First-principles data

We ran r2SCAN+rVV10 on As2 Cr2 Sc1 (space group Pnma) and found that its largest atomic moment is 3.46 μB, its magnetisation is 0.00 T, its size of the spin polarisation at Fermi level is 0.00 % and its lead of parallel spins over the best other order is -225 meV per magnetic atom.